Computed values

PBEsol run on trigonal GaCo3Fe2 [P-3m1, #164], biaxial ε∥ = +2%, (0001) plane finished: strain component in the direction normal to (0001) = -1.007 %
HSE06 run on hexagonal KRb2As [P6_3/mmc, #194], biaxial ε∥ = +1%, (0001) plane finished: strain component in the direction normal to (0001) = -0.440 %
r²SCAN+rVV10 run on trigonal SnPb5S5Te [P3m1, #156], biaxial ε∥ = -1.5%, (0001) plane finished: strain component in the direction normal to (0001) = 1.631 %
r²SCAN+D3(BJ) run on trigonal Hf3S4SeTe [P3m1, #156], biaxial ε∥ = +0.8%, (0001) plane finished: strain component in the direction normal to (0001) = -0.403 %
HSE06+D3 run on trigonal ZrP2O6H2 [P-3m1, #164], biaxial ε∥ = -0.8%, (0001) plane finished: strain component in the direction normal to (0001) = 1.273 %
r2SCAN run on trigonal AuPd2Te6 [P-31m, #162], biaxial ε∥ = -1.2%, (0001) plane finished: strain component in the direction normal to (0001) = 1.418 %
r²SCAN+D3(BJ) run on hexagonal Mo3TaSe8 [P-6m2, #187], biaxial ε∥ = +0.8%, (0001) plane finished: strain component in the direction normal to (0001) = -0.327 %
r2SCAN run on rhombohedral FeRu2LaO6 [R3, #146], biaxial ε∥ = -2.4%, (0001) plane finished: strain component in the direction normal to (0001) = 4.010 %
HSE06 run on rhombohedral BiScS3 [R3c, #161], biaxial ε∥ = +2%, (0001) plane finished: strain component in the direction normal to (0001) = -1.753 %
r²SCAN+rVV10 run on trigonal Nb2SSeTe2 [P3m1, #156], biaxial ε∥ = +1%, (0001) plane finished: strain component in the direction normal to (0001) = -0.431 %
r²SCAN+D3(BJ) run on trigonal Mo3NbSe7Te [P3m1, #156], biaxial ε∥ = -1%, (0001) plane finished: strain component in the direction normal to (0001) = 0.440 %
r2SCAN run on BaCu4As2 [R-3m], +0.8% biaxial strain in the (0001) plane finished: strain component in the direction normal to (0001) = -0.477 %
r2SCAN run on trigonal Pb3SSe2 [P-3m1, #164], biaxial ε∥ = +0.75%, (0001) plane finished: strain component in the direction normal to (0001) = -0.787 %
r²SCAN+D3(BJ) run on NbPt3S8 [P-3m1], +1.2% biaxial strain in the (0001) plane finished: strain component in the direction normal to (0001) = -1.786 %
r²SCAN+D3(BJ) run on trigonal TiHf4S5Se5 [P3m1, #156], biaxial ε∥ = -1%, (0001) plane finished: strain component in the direction normal to (0001) = 0.437 %
HSE06 run on rhombohedral Ga4B3As7 [R3m, #160], biaxial ε∥ = -1%, (0001) plane finished: strain component in the direction normal to (0001) = 0.360 %
PBEsol run on rhombohedral TcCaF6 [R-3, #148], biaxial ε∥ = -1%, (0001) plane finished: strain component in the direction normal to (0001) = 1.563 %
r2SCAN run on hexagonal Co12Mo2WTa [P-6m2, #187], biaxial ε∥ = -2%, (0001) plane finished: strain component in the direction normal to (0001) = 1.675 %
r2SCAN run on Nb3CoNi2Si3 [P3m1], +0.5% biaxial strain in the (0001) plane finished: strain component in the direction normal to (0001) = -0.461 %
r²SCAN+D3(BJ) run on trigonal TiZr2S2Se4 [P3m1, #156], biaxial ε∥ = +1%, (0001) plane finished: strain component in the direction normal to (0001) = -0.474 %
r2SCAN run on Al7P2As3Bi2 [R3m], +0.8% biaxial strain in the (0001) plane finished: strain component in the direction normal to (0001) = -0.390 %
r2SCAN run on hexagonal GaNi2Y [P6_3/mmc, #194], biaxial ε∥ = -3%, (0001) plane finished: strain component in the direction normal to (0001) = 2.698 %
r²SCAN+D3(BJ) run on rhombohedral NbS2 [R-3m, #166], biaxial ε∥ = +2.4%, (0001) plane finished: strain component in the direction normal to (0001) = -0.996 %
r2SCAN run on PdNi3Au3In3 [P3m1], -1.6% biaxial strain in the (0001) plane finished: strain component in the direction normal to (0001) = 1.349 %